Crystal	Symmetry	System	Method	Average outward breathing displacement of the defect's nearest neighbours [Å]	Greatest distance moved by any host atom [Å]
NbTaAl$_2$Pb$_4$O$_{12}$	I4/mmm	neutral oxygen vacancy (V$_{\mathrm{O}}$) (next to 1 Al and 1 Nb), 40-atom cell	GGA-PBE	0.181	0.187
IrWO$_4$	I4$_1$md	neutral antisite iridium on the tungsten sublattice (Ir$_{\mathrm{W}}$), 24-atom cell	r²SCAN	0.053	0.086